Computed values

With r²SCAN on HSE06 geometries, we obtain for a missing zinc atom adjacent to a missing zinc atom (v<sub>Zn</sub>–v<sub>Zn</sub>) in indium gallium zinc oxide InGaZnO<sub>4</sub> (P2/m) (Ga and Zn ordered in rows, charge -1, spin 1/2, about C1 symmetry, nucleus: In with 6 O at 2.08 to 2.27 Å, 4.67 Å from the atom with the most spin) a quadrupolar coupling constant C<sub>Q</sub> of ¹¹⁵In of 230 MHz and an atomic spin population (Voronoi partitioning) of 0.001 electrons.
Calculations on a fluorine dopant on an oxygen site adjacent to interstitial fluorine (F<sub>O</sub>–F<sub>i</sub>) in bixbyite In<sub>2</sub>O<sub>3</sub> (Ia-3) (charge +1, spin 1/2, about C1 symmetry, nucleus: In with 6 O at 2.11 to 2.21 Å, 4.52 Å from the atom with the most spin) with DFT-HSE06 yield a quadrupolar coupling constant C<sub>Q</sub> of ¹¹⁵In of -134 MHz, an asymmetry parameter η of 0.17, an atomic spin population (Voronoi partitioning) of -0.001 electrons, an atomic s spin population ρ<sub>s</sub> (PAW sphere) of -0.007 electrons, a local p-channel spin population (PAW-sphere projection) of -0.002 electrons and a N<sub>d</sub>↑ − N<sub>d</sub>↓ in the atom's PAW sphere of 0.009 electrons.